Relaxed structures from a DFT study of an O vacancy holding one H in amorphous In-Hf-Zn oxide (In:Hf:Zn = 3:1:2)

They can include metastable forms and reference structures, such as a clean host or a free molecule. Learned potentials proposed many of the starting structures, and made any amorphous part.

A periodic cell (HHf10In30O84Zn20, charge +1), relaxed in r2SCAN:
145
Lattice="12.2114 0 0 0 12.2114 0 0 0 12.2114" pbc="T T T"
O 9.677 0.583 0
O 1.271 8.759 0.006
O 3.751 10.619 0.203
O 0.485 11.763 0.174
O 3.926 1.477 0.396
O 8.878 5.169 0.424
Zn 7.52 10.191 0.607
Zn 5 12.065 0.559
In 9.275 7.742 0.793
In 1.777 1.286 0.916
O 7.426 2.649 0.902
O 9.388 9.891 0.944
Zn 7.954 0.73 1.016
O 4.187 7.638 1.048
Zn 10.65 1.899 1.118
O 1.929 6.262 1.059
In 6.079 6.739 1.064
In 0.168 7.242 1.128
O 11.56 5.127 1.155
Zn 4.935 9.414 1.168
In 1.796 10.346 1.243
Hf 5.401 2.666 1.374
O 2.272 3.357 1.397
O 6.251 4.744 1.695
O 5.982 0.76 1.982
Zn 0.472 3.923 1.983
O 0.099 1.88 2.147
O 7.781 7.344 2.19
In 8.414 4.24 2.312
O 10.893 8.032 2.277
O 6.349 9.88 2.469
O 2.135 11.992 2.487
O 8.516 11.918 2.634
In 3.028 6.974 2.688
O 9.767 2.674 2.78
O 1.865 8.818 2.787
Zn 9.722 10.265 2.858
O 3.75 5.172 3.243
O 4.858 2.813 3.308
O 5.378 7.232 3.58
In 6.701 11.641 3.633
In 2.794 3.431 3.66
O 9.783 5.384 3.713
In 0.433 0.488 3.826
Zn 5.587 5.058 3.773
Hf 7.019 8.378 3.843
O 10.937 11.416 3.824
Zn 9.552 0.898 3.899
O 0.742 4.484 3.918
O 7.259 4.043 4.215
In 10.569 7.374 4.179
In 11.07 3.609 4.312
O 9.055 8.885 4.277
Zn 3.291 12.085 4.396
O 2.15 1.596 4.457
O 5.19 0.206 4.81
In 6.143 2.194 4.831
O 2.382 7.034 4.828
Hf 1.863 9.163 4.822
O 3.654 10.068 4.822
O 7.846 0.935 4.984
O 11.104 1.591 5.062
Zn 4.296 6.911 5.244
O 11.988 8.624 5.16
O 1.188 11.092 5.164
O 6.877 9.906 5.26
In 8.521 5.263 5.426
O 7.402 7.188 5.588
Zn 11.318 10.616 5.556
O 3.072 3.88 5.829
In 1.484 5.308 5.919
O 5.349 5.425 5.979
O 10.102 3.94 6.157
O 9.912 6.965 6.198
In 5.1 10.361 6.313
O 0.459 3.465 6.51
In 2.123 2.142 6.595
H 5.805 2.521 6.597
Hf 8.693 8.668 6.589
O 3.281 0.35 6.738
O 4.96 8.073 6.677
O 9.364 10.72 6.677
In 8.136 0.167 6.92
O 1.948 8.724 6.899
Hf 11.241 2.141 7.185
In 12.094 8.221 7.299
O 0.615 0.909 7.372
Zn 4.165 4.411 7.397
O 0.148 6.08 7.384
Hf 6.342 6.468 7.416
O 12.019 10.413 7.419
O 8.077 5.162 7.49
In 1.752 11.23 7.451
O 6.265 11.685 7.583
O 9.133 1.834 7.693
In 10.453 5.197 7.814
O 2.857 6.082 7.79
In 4.834 1.092 7.863
O 3.777 10.18 7.993
Hf 3.519 8.086 8.118
O 7.514 8.089 8.14
O 10.12 8.71 8.099
In 7.525 3.316 8.37
O 3.527 2.709 8.465
O 5.78 4.668 8.58
In 10.438 10.896 8.712
O 11.197 3.34 8.808
O 6.519 1.634 9.072
O 5.247 7.177 9.061
In 1.355 5.969 9.312
O 11.225 0.588 9.427
O 0.359 7.828 9.393
O 8.604 11.831 9.374
O 10.194 5.844 9.729
O 1.726 11.023 9.651
Hf 6.68 11.876 9.836
O 4.542 0.259 9.949
O 5.946 9.997 9.884
In 10.423 7.938 10.022
O 3.104 8.507 10.083
Zn 0.232 2.941 10.229
O 8.496 3.371 10.219
Zn 4.851 5.374 10.193
Hf 6.716 8.152 10.234
In 3.751 10.519 10.166
In 9.65 1.617 10.28
Zn 0.841 9.419 10.426
Zn 0.616 0.157 10.462
O 11.077 9.996 10.528
In 3.779 2.194 10.552
O 3.04 5.681 10.738
O 0.53 4.813 10.825
O 8.568 8.162 10.936
O 1.668 1.861 10.95
O 6.4 6.177 11.229
O 5.152 3.536 11.527
O 10.911 2.901 11.625
In 7.233 4.228 11.608
Hf 10.664 4.941 11.554
Zn 2.888 7.485 11.759
O 10.916 7.088 11.876
O 6.826 11.807 11.871
Zn 10.651 11.077 12.102
Zn 2.135 4.674 12.153
O 6.378 8.712 12.205

A periodic cell (HHf10In30O84Zn20, charge +1), relaxed in HSE06:
145
Lattice="12.2114 0 0 0 12.2114 0 0 0 12.2114" pbc="T T T"
O 9.675 0.6 -0.001
O 1.277 8.761 0.023
O 3.757 10.606 0.201
O 0.501 11.755 0.178
O 3.916 1.475 0.381
O 8.884 5.111 0.419
Zn 4.998 12.068 0.528
Zn 7.509 10.192 0.608
In 9.296 7.792 0.804
In 1.78 1.296 0.919
O 7.403 2.656 0.911
Zn 7.942 0.738 1.005
In 6.109 6.734 1.034
O 9.389 9.915 0.96
Zn 10.654 1.919 1.109
O 11.596 5.125 1.145
O 1.931 6.271 1.087
In 0.173 7.237 1.116
O 4.211 7.605 1.052
Zn 4.934 9.389 1.161
In 1.81 10.354 1.246
Hf 5.386 2.663 1.368
O 2.299 3.362 1.414
O 6.242 4.756 1.701
O 5.955 0.765 1.969
Zn 0.504 3.932 2.006
O 0.105 1.888 2.132
O 7.786 7.36 2.164
In 8.399 4.237 2.309
O 10.915 8.008 2.279
O 6.35 9.887 2.456
O 2.112 12.006 2.479
O 8.481 11.938 2.639
In 3.042 6.983 2.694
O 9.762 2.691 2.771
O 1.924 8.84 2.797
Zn 9.69 10.313 2.878
O 4.868 2.84 3.309
O 3.726 5.197 3.321
O 5.38 7.241 3.589
In 6.668 11.649 3.622
In 2.808 3.432 3.687
Zn 5.595 5.054 3.743
O 9.774 5.399 3.711
In 0.433 0.503 3.816
Hf 7.016 8.38 3.835
O 10.924 11.455 3.836
Zn 9.535 0.92 3.903
O 0.731 4.465 3.944
O 7.276 4.047 4.214
In 10.561 7.39 4.178
In 11.045 3.634 4.285
O 9.052 8.893 4.271
Zn 3.282 12.097 4.445
O 2.14 1.606 4.467
O 5.188 0.241 4.797
In 6.149 2.203 4.829
O 2.365 7.042 4.845
Hf 1.865 9.164 4.833
O 3.645 10.089 4.859
O 7.833 0.933 4.987
O 11.119 1.635 5.035
Zn 4.288 6.871 5.242
O 11.988 8.623 5.167
O 6.851 9.91 5.227
O 1.172 11.092 5.157
In 8.528 5.27 5.426
O 7.409 7.189 5.586
Zn 11.328 10.617 5.552
O 3.051 3.873 5.849
In 1.478 5.306 5.932
O 5.352 5.411 5.988
O 10.129 3.967 6.149
O 9.911 6.963 6.183
In 5.108 10.313 6.325
In 2.1 2.141 6.607
H 5.798 2.531 6.583
O 0.474 3.487 6.575
Hf 8.706 8.65 6.595
O 4.955 8.052 6.678
O 9.35 10.703 6.692
O 3.246 0.353 6.75
In 8.127 0.152 6.911
O 1.944 8.741 6.916
Hf 11.225 2.163 7.148
In 12.103 8.226 7.309
O 0.579 0.909 7.357
Zn 4.172 4.39 7.399
O 0.147 6.093 7.389
Hf 6.344 6.454 7.414
O 12.009 10.412 7.428
O 8.075 5.136 7.475
In 1.73 11.232 7.456
O 9.127 1.824 7.637
O 6.259 11.665 7.563
In 4.821 1.061 7.846
In 10.473 5.185 7.824
O 2.852 6.089 7.81
O 3.789 10.173 7.996
Hf 3.522 8.085 8.125
O 7.526 8.069 8.141
O 10.132 8.691 8.1
In 7.52 3.295 8.348
O 3.537 2.679 8.47
O 5.784 4.663 8.579
In 10.436 10.892 8.719
O 11.154 3.308 8.812
O 6.51 1.61 9.009
O 5.258 7.177 9.062
In 1.363 5.985 9.32
O 0.359 7.825 9.403
O 8.604 11.834 9.354
O 11.224 0.549 9.479
O 1.738 11.014 9.644
O 10.201 5.836 9.73
Hf 6.685 11.871 9.815
O 4.551 0.246 9.947
O 5.963 9.991 9.878
In 10.42 7.926 10.021
O 3.114 8.51 10.086
Zn 0.229 2.946 10.22
O 8.448 3.306 10.202
Zn 4.859 5.379 10.194
Hf 6.731 8.148 10.227
In 3.76 10.511 10.156
In 9.675 1.624 10.282
Zn 0.834 9.419 10.438
Zn 0.643 0.152 10.475
In 3.784 2.176 10.543
O 11.066 9.98 10.526
O 3.044 5.693 10.746
O 0.538 4.814 10.805
O 8.578 8.166 10.947
O 1.675 1.87 10.954
O 6.427 6.154 11.22
O 5.157 3.517 11.517
O 10.91 2.916 11.614
In 7.24 4.201 11.597
Hf 10.677 4.952 11.57
Zn 2.9 7.489 11.769
O 10.905 7.092 11.886
O 6.829 11.809 11.855
Zn 10.652 11.091 12.09
Zn 2.134 4.69 12.162
O 6.378 8.703 12.19

A periodic cell (HHf10In30O84Zn20, net moment 1 μB), relaxed in r2SCAN:
145
Lattice="12.2114 0 0 0 12.2114 0 0 0 12.2114" pbc="T T T"
O 1.276 8.822 0.007
O 9.67 0.613 0.064
O 3.778 10.634 0.201
O 0.77 11.864 0.242
O 3.955 1.516 0.388
O 8.883 5.193 0.419
Zn 5.005 12.095 0.521
Zn 7.44 10.212 0.674
In 9.241 7.71 0.764
O 7.415 2.677 0.887
O 9.315 9.853 0.888
Zn 7.933 0.756 1.017
In 1.859 1.341 0.959
O 1.91 6.28 1.043
O 4.164 7.636 1.046
Zn 10.719 1.877 1.131
In 6.064 6.752 1.07
O 11.601 5.19 1.199
In 0.186 7.343 1.152
Zn 4.914 9.404 1.156
In 1.863 10.385 1.274
Hf 5.39 2.699 1.394
O 2.322 3.406 1.435
O 6.222 4.755 1.685
O 5.968 0.791 1.972
Zn 0.519 3.977 2.019
O 0.149 1.92 2.166
O 7.762 7.354 2.188
In 8.395 4.223 2.298
O 10.857 8.079 2.271
O 6.308 9.89 2.448
O 8.486 11.851 2.575
O 2.221 12.004 2.583
O 9.751 2.643 2.744
In 3.015 6.969 2.686
O 1.817 8.802 2.773
Zn 9.737 10.227 2.805
O 4.872 2.817 3.337
O 3.737 5.189 3.292
O 5.373 7.244 3.572
In 6.645 11.69 3.571
In 2.815 3.424 3.708
O 9.75 5.331 3.683
In 0.454 0.477 3.828
Zn 9.563 0.871 3.802
Zn 5.591 5.054 3.763
O 10.907 11.42 3.806
Hf 7.019 8.404 3.854
O 0.713 4.498 3.962
In 10.555 7.324 4.138
O 7.25 4.052 4.186
In 11.021 3.62 4.264
O 9.042 8.843 4.25
Zn 3.298 12.097 4.381
O 2.147 1.609 4.514
O 7.83 0.941 4.844
O 2.364 7.044 4.842
Hf 1.836 9.158 4.816
O 3.617 10.058 4.811
O 5.177 0.182 4.86
O 11.178 1.626 4.967
In 6.081 2.243 5.024
Zn 4.287 6.875 5.229
O 11.966 8.581 5.171
O 6.84 10.003 5.182
O 1.118 11.062 5.172
In 8.48 5.201 5.449
Zn 11.265 10.548 5.539
O 7.372 7.2 5.583
O 3.073 3.9 5.829
In 1.462 5.306 5.943
O 5.374 5.408 5.98
O 9.91 6.785 6.078
O 10.042 3.82 6.176
In 5.082 10.355 6.291
O 0.525 3.495 6.632
Hf 8.772 8.507 6.614
O 9.388 10.471 6.62
In 8.116 12.095 6.582
In 2.159 2.141 6.65
H 7.245 2.791 6.655
O 4.936 8.063 6.656
O 3.261 0.301 6.769
O 1.947 8.78 6.911
Hf 11.26 2.084 7.074
In 12.139 8.215 7.328
O 0.618 0.892 7.407
Zn 4.151 4.431 7.381
O 0.117 6.064 7.424
Hf 6.326 6.518 7.413
O 9.698 0.852 7.494
O 11.977 10.406 7.45
In 1.731 11.201 7.45
O 8.099 5.307 7.551
O 6.359 11.624 7.598
In 4.889 1.064 7.797
In 10.413 5.146 7.834
O 2.84 6.103 7.786
O 10.175 8.418 8.032
O 3.831 10.161 7.998
Hf 3.518 8.095 8.139
O 7.5 8.127 8.146
In 7.349 3.417 8.348
O 3.579 2.701 8.419
O 5.708 4.744 8.596
In 10.494 11.251 8.632
O 10.967 3.194 8.782
O 6.527 1.614 9.077
O 5.243 7.221 9.067
In 1.332 5.952 9.31
O 0.415 7.845 9.43
O 1.76 11.012 9.638
O 8.708 11.856 9.726
O 11.366 0.661 9.771
O 10.269 5.82 9.765
Hf 6.739 11.902 9.829
O 4.553 0.267 9.931
O 5.983 10.024 9.905
In 10.445 7.951 10.008
O 8.411 3.352 10.137
O 3.144 8.527 10.1
Zn 0.139 2.845 10.155
Zn 4.826 5.408 10.239
Hf 6.72 8.173 10.229
In 3.79 10.53 10.159
In 9.66 1.677 10.351
Zn 0.803 9.477 10.438
O 11.03 10.041 10.399
In 3.809 2.209 10.515
Zn 0.798 0.166 10.585
O 3.007 5.704 10.737
O 0.523 4.731 10.782
O 1.719 1.982 10.942
O 8.578 8.122 10.91
O 6.397 6.187 11.231
O 5.154 3.57 11.502
In 7.242 4.247 11.591
Hf 10.724 4.985 11.599
O 10.868 2.956 11.677
Zn 2.859 7.506 11.752
Zn 10.221 11.041 11.806
O 10.947 7.14 11.886
O 6.802 11.829 11.887
Zn 2.096 4.665 12.131
O 6.369 8.699 12.202

A periodic cell (HHf10In30O84Zn20, net moment 1 μB), relaxed in HSE06:
145
Lattice="12.2114 0 0 0 12.2114 0 0 0 12.2114" pbc="T T T"
O 1.273 8.825 0.022
O 9.662 0.625 0.058
O 3.788 10.621 0.205
O 0.828 11.869 0.232
O 3.951 1.52 0.383
O 8.885 5.151 0.42
Zn 5.003 12.099 0.504
Zn 7.429 10.204 0.673
In 9.253 7.744 0.772
O 7.402 2.685 0.895
O 9.313 9.87 0.902
Zn 7.921 0.761 1.01
In 1.868 1.347 0.967
In 6.084 6.742 1.044
O 4.183 7.603 1.048
Zn 10.719 1.891 1.122
O 1.91 6.291 1.065
In 0.183 7.328 1.127
O 11.631 5.176 1.175
Zn 4.914 9.377 1.15
In 1.882 10.392 1.277
Hf 5.384 2.7 1.391
O 2.33 3.407 1.448
O 6.215 4.762 1.693
O 5.951 0.796 1.968
Zn 0.531 3.971 2.043
O 0.152 1.912 2.154
O 7.759 7.367 2.162
In 8.388 4.219 2.3
O 10.876 8.042 2.266
O 6.306 9.896 2.436
O 8.459 11.872 2.583
O 2.205 12.01 2.591
O 9.75 2.653 2.742
In 3.024 6.976 2.69
O 1.878 8.826 2.782
Zn 9.704 10.27 2.823
O 4.878 2.838 3.339
O 3.716 5.208 3.344
O 5.369 7.248 3.58
In 6.625 11.692 3.567
In 2.826 3.426 3.726
Zn 5.591 5.048 3.748
O 9.738 5.334 3.677
In 0.454 0.49 3.829
Zn 9.552 0.888 3.812
Hf 7.01 8.403 3.846
O 10.897 11.451 3.816
O 0.695 4.482 3.986
In 10.543 7.336 4.133
O 7.261 4.048 4.189
O 9.034 8.847 4.232
In 11 3.634 4.255
Zn 3.29 12.102 4.396
O 2.142 1.62 4.522
O 5.175 0.207 4.847
Hf 1.833 9.16 4.825
O 3.604 10.076 4.845
O 7.825 0.928 4.865
O 2.345 7.05 4.855
O 11.196 1.657 4.959
In 6.089 2.238 5.016
O 6.804 10.005 5.148
Zn 4.275 6.848 5.229
O 11.962 8.581 5.174
O 1.103 11.064 5.172
In 8.483 5.2 5.448
Zn 11.261 10.549 5.541
O 7.374 7.203 5.581
O 3.054 3.901 5.84
In 1.45 5.299 5.951
O 5.375 5.397 5.984
O 9.908 6.778 6.051
O 10.063 3.838 6.173
In 5.084 10.333 6.296
Hf 8.782 8.483 6.619
O 9.367 10.444 6.621
In 8.127 12.084 6.591
In 2.159 2.139 6.658
H 7.303 2.775 6.659
O 0.547 3.5 6.691
O 4.93 8.047 6.657
O 3.247 0.301 6.785
O 1.941 8.799 6.928
Hf 11.266 2.096 7.059
In 12.145 8.218 7.333
O 0.615 0.894 7.405
Zn 4.15 4.423 7.38
O 0.113 6.071 7.422
Hf 6.325 6.512 7.407
In 1.715 11.204 7.446
O 9.737 0.816 7.461
O 8.098 5.298 7.536
O 11.965 10.406 7.458
O 6.363 11.62 7.584
In 4.883 1.046 7.79
In 10.418 5.141 7.839
O 2.833 6.11 7.803
O 10.186 8.37 8.024
O 3.853 10.154 8.001
Hf 3.522 8.098 8.143
O 7.509 8.107 8.15
In 7.327 3.413 8.341
O 3.594 2.681 8.42
O 5.707 4.745 8.593
In 10.513 11.279 8.642
O 10.941 3.179 8.777
O 6.503 1.604 9.052
O 5.25 7.223 9.068
In 1.332 5.963 9.31
O 0.411 7.842 9.435
O 1.766 11.004 9.625
O 8.71 11.89 9.709
O 11.371 0.659 9.801
O 10.264 5.816 9.761
Hf 6.739 11.904 9.819
O 4.557 0.253 9.942
O 6.002 10.023 9.901
In 10.438 7.944 10.004
O 8.376 3.317 10.127
O 3.153 8.532 10.103
Zn 0.138 2.85 10.151
Zn 4.827 5.416 10.241
Hf 6.731 8.171 10.222
In 3.795 10.525 10.152
In 9.667 1.686 10.35
Zn 0.796 9.478 10.445
O 11.014 10.038 10.389
In 3.819 2.198 10.51
Zn 0.833 0.18 10.578
O 3.003 5.713 10.742
O 0.519 4.739 10.761
O 1.737 1.997 10.935
O 8.585 8.132 10.92
O 6.416 6.167 11.224
O 5.161 3.556 11.496
In 7.248 4.229 11.586
Hf 10.722 4.989 11.6
O 10.865 2.963 11.662
Zn 2.866 7.51 11.759
Zn 10.197 11.048 11.791
O 10.93 7.139 11.886
O 6.806 11.827 11.879
Zn 2.081 4.68 12.136
O 6.367 8.687 12.188

A periodic cell (HHf10In30O84Zn20, charge -1), relaxed in r2SCAN:
145
Lattice="12.2114 0 0 0 12.2114 0 0 0 12.2114" pbc="T T T"
Zn 7.806 10.132 0.007
O 9.726 0.591 0.096
O 3.754 10.559 0.232
O 0.581 11.754 0.224
Zn 4.995 12.086 0.251
O 3.92 1.541 0.376
O 8.891 5.186 0.442
Zn 7.932 0.692 0.942
In 1.838 1.322 0.901
O 7.417 2.648 0.92
In 9.299 7.76 0.879
O 9.489 9.912 0.908
O 1.951 6.267 1.024
Zn 10.675 1.93 1.148
In 6.084 6.793 1.061
In 0.208 7.297 1.146
O 4.198 7.689 1.05
O 11.615 5.184 1.176
Zn 5.022 9.49 1.231
In 1.86 10.336 1.267
Hf 5.375 2.656 1.364
O 2.293 3.39 1.413
O 6.258 4.772 1.674
O 5.927 0.714 1.806
Zn 0.515 3.957 2.007
O 0.144 1.9 2.119
O 7.75 7.371 2.2
In 8.376 4.242 2.32
O 10.917 8.014 2.309
O 2.17 11.996 2.517
O 8.481 11.929 2.594
In 3.056 6.965 2.674
O 6.16 9.858 2.73
O 9.761 2.701 2.767
O 1.804 8.77 2.776
Zn 9.639 10.308 2.847
O 3.76 5.143 3.203
O 4.898 2.749 3.307
In 6.604 11.783 3.461
O 5.364 7.175 3.583
In 2.829 3.404 3.68
Zn 5.605 5.079 3.728
O 9.743 5.389 3.719
In 0.446 0.49 3.8
Zn 9.552 0.928 3.831
O 10.894 11.469 3.815
O 0.725 4.499 3.942
Hf 6.965 8.409 3.911
O 7.253 4.072 4.222
In 10.523 7.386 4.195
O 8.994 8.868 4.185
In 11.029 3.677 4.266
Zn 3.253 12.013 4.362
O 2.167 1.583 4.485
O 7.79 0.992 4.84
O 2.361 7.005 4.817
Hf 1.8 9.12 4.829
O 5.148 12.202 4.821
O 11.218 1.687 4.949
O 3.593 9.948 4.862
In 6.086 2.356 5.049
O 1.168 11.084 5.145
Zn 4.274 6.829 5.239
O 11.935 8.634 5.183
In 8.499 5.248 5.478
O 6.902 9.741 5.515
O 7.365 7.123 5.608
Zn 11.225 10.627 5.57
O 3.064 3.907 5.778
In 1.45 5.316 5.946
O 5.351 5.354 5.995
O 10.08 3.873 6.167
O 9.883 6.94 6.172
In 5.077 10.437 6.28
O 9.348 10.511 6.468
In 8.179 0.008 6.625
In 2.178 2.142 6.626
Hf 8.632 8.612 6.612
O 0.563 3.522 6.658
O 4.915 7.969 6.678
O 3.317 0.304 6.785
O 1.881 8.704 6.915
Hf 11.315 2.102 7.068
H 8.041 2.289 7.219
In 12.007 8.239 7.332
O 9.97 0.674 7.358
O 0.678 0.926 7.448
In 5.013 1.394 7.377
Zn 4.104 4.434 7.385
O 0.053 6.079 7.415
Hf 6.302 6.459 7.434
O 12.003 10.441 7.437
In 1.76 11.219 7.436
O 8.072 5.226 7.561
O 6.344 11.794 7.561
O 2.795 6.062 7.766
In 10.372 5.123 7.884
O 3.814 10.127 7.972
Hf 3.481 8.068 8.085
O 10.07 8.708 8.117
O 7.482 8.046 8.21
O 3.502 2.723 8.382
In 7.32 3.343 8.419
O 5.701 4.707 8.61
In 10.496 11.201 8.68
O 10.931 3.179 8.787
O 5.199 7.185 9.089
O 6.08 1.734 9.24
In 1.3 5.962 9.297
O 0.322 7.827 9.42
O 8.593 12.088 9.496
O 1.763 10.977 9.626
Hf 6.604 11.972 9.709
O 11.368 0.65 9.816
O 10.167 5.872 9.784
O 5.982 10.015 9.819
In 10.38 8.015 10.039
O 3.073 8.462 10.066
Zn 0.124 2.812 10.172
O 8.355 3.287 10.218
Hf 6.678 8.169 10.199
In 3.765 10.429 10.162
O 4.55 0.108 10.332
Zn 4.823 5.388 10.259
In 9.643 1.635 10.398
In 3.937 2.151 10.411
Zn 0.799 9.436 10.415
Zn 0.848 0.162 10.533
O 11.06 10.075 10.46
O 2.989 5.688 10.718
O 0.489 4.724 10.751
O 1.741 1.931 10.926
O 8.54 8.339 10.987
O 6.418 6.211 11.232
O 5.141 3.598 11.52
In 7.228 4.251 11.648
Hf 10.701 4.999 11.594
O 10.853 2.972 11.678
Zn 2.888 7.49 11.766
O 6.931 11.794 11.762
O 10.911 7.153 11.898
Zn 2.111 4.639 12.109
Zn 10.779 11.149 12.074
O 1.265 8.787 12.205
O 6.366 8.782 12.197

A periodic cell (HHf10In30O84Zn20, charge -1), relaxed in HSE06:
145
Lattice="12.2114 0 0 0 12.2114 0 0 0 12.2114" pbc="T T T"
O 1.265 8.79 0.005
O 9.73 0.608 0.092
O 3.765 10.544 0.235
O 0.607 11.752 0.212
Zn 4.989 12.084 0.235
O 3.911 1.54 0.366
O 8.892 5.128 0.441
Zn 7.929 0.696 0.934
In 1.841 1.33 0.905
O 7.396 2.648 0.931
In 9.315 7.816 0.899
O 9.494 9.941 0.912
O 1.953 6.279 1.049
In 6.112 6.788 1.034
Zn 10.683 1.951 1.137
In 0.207 7.289 1.123
O 4.223 7.659 1.053
O 11.646 5.178 1.156
Zn 5.035 9.466 1.229
In 1.877 10.342 1.266
Hf 5.362 2.651 1.36
O 2.313 3.395 1.431
O 6.25 4.779 1.674
O 5.896 0.715 1.804
Zn 0.539 3.967 2.034
O 0.152 1.902 2.109
O 7.755 7.383 2.176
In 8.373 4.235 2.318
O 10.943 7.994 2.309
O 2.148 12.003 2.514
O 8.447 11.951 2.601
In 3.068 6.977 2.677
O 6.155 9.863 2.745
O 9.761 2.708 2.762
O 1.855 8.789 2.782
Zn 9.614 10.349 2.854
O 4.909 2.771 3.314
O 3.732 5.169 3.285
In 6.572 11.799 3.449
O 5.367 7.169 3.588
In 2.843 3.401 3.705
Zn 5.615 5.076 3.688
O 9.734 5.39 3.713
In 0.443 0.503 3.799
Zn 9.536 0.944 3.834
O 10.882 11.499 3.823
Hf 6.958 8.404 3.912
O 0.705 4.482 3.968
O 7.27 4.074 4.22
In 10.512 7.398 4.189
O 8.987 8.873 4.164
In 11.008 3.688 4.26
Zn 3.232 12.003 4.397
O 2.161 1.588 4.495
O 2.334 7.005 4.835
Hf 1.797 9.111 4.837
O 5.143 12.171 4.833
O 7.777 0.989 4.854
O 11.225 1.711 4.943
O 3.578 9.947 4.893
In 6.109 2.39 5.061
O 1.157 11.084 5.142
Zn 4.257 6.755 5.231
O 11.93 8.633 5.19
In 8.505 5.254 5.478
O 6.894 9.705 5.531
O 7.365 7.111 5.606
Zn 11.22 10.623 5.57
O 3.038 3.902 5.795
In 1.433 5.307 5.959
O 5.363 5.312 6.004
O 9.873 6.933 6.137
O 10.093 3.89 6.166
In 5.085 10.425 6.272
O 9.337 10.497 6.485
In 2.167 2.138 6.641
Hf 8.633 8.593 6.615
In 8.183 12.204 6.619
O 0.572 3.524 6.709
O 4.895 7.913 6.67
O 3.297 0.303 6.798
O 1.873 8.729 6.936
Hf 11.305 2.116 7.055
H 8.021 2.327 7.185
O 9.961 0.678 7.35
In 12.013 8.242 7.339
O 0.66 0.923 7.432
In 5.009 1.373 7.352
Zn 4.102 4.417 7.392
O 0.043 6.086 7.416
Hf 6.296 6.448 7.428
O 11.988 10.442 7.446
In 1.74 11.22 7.426
O 8.079 5.221 7.555
O 6.356 11.795 7.553
O 2.782 6.061 7.784
In 10.373 5.121 7.894
O 3.854 10.111 7.967
Hf 3.484 8.067 8.082
O 10.078 8.649 8.104
O 7.483 8.028 8.209
O 3.512 2.7 8.381
In 7.309 3.344 8.414
O 5.702 4.707 8.614
In 10.512 11.237 8.686
O 10.912 3.174 8.781
O 5.204 7.189 9.093
O 6.069 1.723 9.206
In 1.297 5.97 9.301
O 0.323 7.823 9.429
O 8.603 12.098 9.498
O 1.78 10.978 9.607
Hf 6.614 11.978 9.697
O 11.374 0.655 9.833
O 10.171 5.874 9.787
O 6.008 10.018 9.821
In 10.38 8.018 10.037
O 3.083 8.476 10.066
In 3.78 10.43 10.141
Zn 0.122 2.819 10.171
O 8.322 3.25 10.213
Hf 6.687 8.167 10.189
O 4.561 0.101 10.334
Zn 4.826 5.397 10.262
In 9.648 1.641 10.396
In 3.943 2.137 10.402
Zn 0.809 9.437 10.413
O 11.061 10.08 10.442
Zn 0.873 0.169 10.526
O 0.491 4.731 10.738
O 2.989 5.704 10.728
O 1.752 1.937 10.928
O 8.548 8.372 10.984
O 6.442 6.193 11.225
O 5.148 3.578 11.514
In 7.229 4.228 11.645
Hf 10.699 5.006 11.598
O 10.85 2.982 11.659
Zn 2.899 7.501 11.771
O 6.937 11.803 11.755
O 10.883 7.16 11.907
Zn 2.104 4.658 12.118
Zn 10.796 11.169 12.059
O 6.373 8.77 12.186
Zn 7.819 10.13 12.168
